Computed values

RPBE gives a Ta monomer at a close-packed step on Cu(100) (remark: the same calculation in r2SCAN+rVV10 missed its lab check on metal adatoms; the adatom is metastable, as it's lower once it enters or rearranges the surface; functionals disagree on its spin) an adsorption energy at the step foot, relative to the free atom (negative = bound) of -4.555 eV.

r²SCAN+rVV10 gives a single Fe adatom at a square-microfacet (A-type) step on the Ni(111) surface (remark: this method missed its lab check on metal adatoms) an adsorption energy at the step foot, relative to the free atom (negative = bound) of -4.876 eV.